Calculated properties

V₂ZnTe₂O₁₀ [P-1] / DFT (r2SCAN) / phonon cutoff frequency 941 cm⁻¹ / maximum ω_LO(Γ) 941 cm⁻¹ / average phonon wavenumber 375 cm⁻¹ / Θ_D from the first moment of the phonon DOS 720 K / largest phonon band gap 11 cm⁻¹ / zero-point energy 69.8 meV per atom
cubic Sn₂K₂O₃ / DFT (r2SCAN) / max. thickness-shear k² 0.1 % / highest e_31,f under substrate clamping 0.04 C/m² / maximum harvesting FOM (e_31,f)²/(ε_0ε_r) 0.02 GPa
Mg5Se4S [Immm], holes / r²SCAN + SOC / Seebeck coefficient α for a doping density of 1e+18/cm³ at 900 K 689 μV K⁻¹ / Seebeck coefficient α for a doping density of 1e+19/cm³ at 900 K 491 μV K⁻¹ / Seebeck coefficient α for a doping density of 1e+20/cm³ at 900 K 299 μV K⁻¹ / Seebeck coefficient α for a doping density of 1e+21/cm³ at 900 K 145 μV K⁻¹
Al₂Cu₂Ba₃F₁₆ [P2₁] / DFT (r2SCAN) / Al–F nearest-neighbor distance 1.77 Å / Cu–F nearest-neighbor distance 1.85 Å / Ba–F nearest-neighbor distance 2.61 Å